Compound, Space group, Method, Remark, Electron effective mass m* [m_0]
Br2HfSe2, No. 12, r2SCAN+D3(BJ), -, 0.54
GeInTe3, No. 162, rVV10, doubtful: the gap is so narrow that the bands may be inverted, 0.15
As2S2Te, No. 160, rVV10, -, 0.20
Li2SiSeS2, Cc, PBEsol, doubtful, 0.47